Computed values

| Compound | Symmetry | System | Method | Remark | Energy of formation [eV/atom] | expt. |
|---|---|---|---|---|---|---|
| Ge2SSe3 | - | isolated sheet | GGA-PBE | doubtful: it includes the strain energy of another functional's geometry | -0.1 | - |
| TaNbO4 | Cmmm | - | LAK | doubtful: it includes the strain energy of another functional's geometry | -2.9 | - |
| WTaGeSi3 | Cm | - | AM05 | doubtful: it includes the strain energy of another functional's geometry | -0.4 | - |
| SnSSe | P3m1 | P3m1 configuration, 20% heteroatomic pairs | PBEsol+D3(BJ) | doubtful: it includes the strain energy of another functional's geometry | -0.5 | - |
| silicon carbide | P3m1 | - | LDA | - | 0.5 | SiC (cubic, beta, F-43m): formation enthalpy -65.3 kJ/mol (298.15 K) |
| scandium tantalate | I-4m2 | - | GGA-PBE | - | -3.2 | - |
| Mg6SSe5 | P3m1 | - | GGA-PBE | - | -1.3 | - |
| Pb2HfNbO6 | P4/mmm | - | GGA-PBEsol | - | -2.3 | - |
| ZrSi3C2Ge2 | P3m1 | - | LDA | - | 0.2 | - |
| Cr5P4I4 | P3m1 | - | SevenNet-l3i5 (machine-learned potential) | - | -0.1 | - |
| NiB2O4F | P32 | - | PBE+U | - | -2.2 | - |
| CrTiCN | Pm | - | LAK | doubtful: it includes the strain energy of another functional's geometry | -0.9 | - |
| Pd2AuIn | Fm-3m | - | PET-MAD-S 1.6 (machine-learned potential) | - | -0.5 | - |
| Ni4GeSi3 | Pm | - | GGA-PBEsol | - | -0.5 | - |
| tungsten triselenide | Cmcm | - | LDA | - | 0.3 | - |
| Ba3SrSi8 | Cmmm | - | optB86b-vdW | doubtful: it includes the strain energy of another functional's geometry | -0.4 | - |
| hafnium oxide | P42/nmc | - | LDA | doubtful: it includes the strain energy of another functional's geometry | -3.9 | HfO2 (monoclinic, P21/c): formation enthalpy -1144.7 kJ/mol, or -3.9547 eV/atom (298 K) |
| HfZr3Se8 | P-43m | - | PET-OMAD-S (machine-learned potential) | - | -1.1 | - |
| Co2AgCu2 | R-3m | - | MACE-MPA-0 (machine-learned potential) | - | 0.2 | - |
| TaMo | P4/nmm | - | GGA-PBE | - | -0.1 | - |
| CuAlHfTiO6 | R3 | - | r²SCAN | - | -2.9 | - |
| BiTe3 | R3m | - | PBE+D3(BJ) | - | 0.0 | - |
| Ag4OS | P-43m | - | rSCAN | doubtful: it includes the strain energy of another functional's geometry | -0.1 | - |
| AsTaO4 | Cmmm | - | GGA-PBEsol | - | -2.0 | - |